Crystal & Method & Result \\
\hline
H(H$_3$C)$_2$Si–OSiF$_3$ molecular system & OrbMol (a learned potential, on PBE0 structures) & Si-O bond energy 6.218 eV; reaction energy with an F atom -0.361 eV \\
H$_2$FSi–OSiF$_3$ molecular system & OrbMol (a learned potential, on PBE0 structures) & Si-O bond energy 6.223 eV; reaction energy with an F atom -0.384 eV \\
H$_2$(HO)Si–OH molecular system & MP2 (Psi4, basis: jun-cc-pV(Q+d)Z) & Si-O bond energy 5.960 eV; reaction energy with an F atom -1.225 eV \\
H2(H3C)Si-OSi(OH)3 & OrbMol (a learned potential, on PBE0 structures) & Si-O bond energy 5.821 eV; reaction energy with an F atom -0.598 eV \\
H$_3$Si–OSi(OH)$_3$ molecular system & MP2 (PySCF) & Si-O bond energy 5.968 eV; reaction energy with an F atom -0.675 eV; reaction energy with a CF radical -1.290 eV \\
H$_2$(H$_3$C)Si–OSiF$_3$ molecular system & CCSD(T) (PySCF, basis: jun-cc-pV(T+d)Z) & Si-O bond energy 5.978 eV; reaction energy with an F atom -0.488 eV \\